DFT results

crystal	space group	functional	remark	ΔH_mix relative to HgCN2 (P21/c) and HgCP2 (P21/c) [meV per atom]
Hg4C4PN7	#1	HSE06	doubtful: it includes the strain energy of another functional's geometry	-48.83